Computed values

## reaction Ta(N(CH3)2)2(NH2)* → Ta(N(CH3)2)(NH2)* + N(CH3)2* on N-terminated ε-TaN(10-11)
harmonic transition-state theory on r2SCAN+rVV10//rev-vdW-DF2 results
remark: the same calculation in rev-vdW-DF2 missed its lab check on barriers
log10 of the forward rate constant in s⁻¹ (200 °C): 4.8
log10 of the forward rate constant in s⁻¹ (300 °C): 6.1
log10 of the forward rate constant in s⁻¹ (400 °C): 7.1
log10 of the backward rate constant in s⁻¹ (300 °C, per site at unit coverages): 3.3

## reaction Si2* → 2 Si* on Si-terminated TaSi2(10-12)
harmonic transition-state theory on r2SCAN+rVV10//rev-vdW-DF2 results
remark: the same calculation in rev-vdW-DF2 missed its lab check on barriers; the surface itself rearranges; the saddle has no imaginary mode on a rigid slab
log10 of the forward rate constant in s⁻¹ (200 °C): 4.0
log10 of the forward rate constant in s⁻¹ (300 °C): 5.6
log10 of the forward rate constant in s⁻¹ (400 °C): 6.7